DFT results

Calculations on Ga2Lu6N in Fm-3m, no. 225 with DFT (PBEsol) yield a compression modulus of 75 GPa.

With EAM (force field), we obtain for Pt3Co4Ni3 in P3m1, no. 156 a volume of 12.1 Å3/atom.

Calculations on Al5NAs3Sb in Cm, no. 8 with r2SCAN meta-GGA yield a D(E) averaged from about 0.2 eV below to about 0.2 eV above EF of 0.035 states/eV per atom.

With r2SCAN meta-GGA, we obtain for In3BAs4 in Cm a compression modulus of 66 GPa.